Within DFT-r2SCAN, Cl substituting for Cu at the Σ5 (310)[001] symmetric tilt grain boundary in θ-CuAl2 (1.1 solute atoms per nm²) (remark: may include another fault beside the boundary) is found to have a shortest Cl-Al distance of 2.33 Å, a shortest Cl-Cu distance of 2.41 Å and an expansion normal to the boundary, relative to the clean one of 0.09 Å.